DFT results

- LaIn3S6 (P21/m), start: HSE06: G0W0 from HSE06 (with r2SCAN's spin-orbit coupling added) lowest direct HSE06+G0W0 bandgap with SOC 2.21 eV, minimum direct gap minus fundamental gap (G0W0 on HSE06, with spin-orbit coupling) 0.07 eV
- pyrite-type MgTe2, start: HSE06: G0W0 from HSE06 (with r2SCAN's spin-orbit coupling added) lowest direct HSE06+G0W0 bandgap with SOC 2.22 eV, minimum direct gap minus fundamental gap (G0W0 on HSE06, with spin-orbit coupling) 0.00 eV
- Bi6MoO12 (R-3), start: HSE06: G0W0 from HSE06 (with r2SCAN's spin-orbit coupling added) lowest direct HSE06+G0W0 bandgap with SOC 3.24 eV, minimum direct gap minus fundamental gap (G0W0 on HSE06, with spin-orbit coupling) 0.38 eV